Calculated properties

TiN(100) (clean surface), reaction [C6H5N]H* + InCp → [C6H5N]In* + CpH (InCp = (cyclopentadienyl)indium) at a full inhibitor layer of aniline (bound by aniline → C6H6N* + ½ H2; 4.5 per nm²), less one molecule per cell,, supercell area of 1.78 nm² by r2SCAN+rVV10 (remark: not checked against measurements; its electronic state is in doubt) -> activation energy Ea referenced to the adsorbed state 1.38 eV
amorphous Si3N4 with 4.3 NH2 and 4.3 NH per nm², reaction N-H* + Rh(acac)3 → N-Rh(acac)2* + Hacac (Rh(acac)3 = tris(acetylacetonato)rhodium), 2.33 nm² cell by rev-vdW-DF2//r2SCAN+rVV10 (remark: r2SCAN+rVV10 missed its lab check on barriers; a lower path may exist; its edge-sharing tetrahedra may be unusually reactive; one patch of a glass that a learned potential made; the slab has a lower form) -> activation energy Ea referenced to the adsorbed state 1.58 eV, TS energy relative to separated reactants 0.65 eV